{"compound": "Si(110), with one H on each top Si atom", "system": "etch step H2O2(g) → H2O (near the surface, with no covalent bond to it) + O (on the site's own Si and its neighbour Si), with the surface's Si-Si (the named bond) parted (the first reaction of H2O2 near the Si-Si chain bond of (*Si)(*SiH)SiF2; once the site has reacted with 1 HF), 1.25 nm² cell", "method": "HSE06-D3(BJ)//r²SCAN+rVV10 with a CCSD(T) cluster correction", "remark": "r2SCAN+rVV10 missed its lab check on barriers; another bond may react more easily", "activation energy E_a with respect to the adsorbed reactant state [eV]": 0.68, "ΔE_TS vs. isolated reactants [eV]": 0.39, "reverse barrier [eV]": 6.18}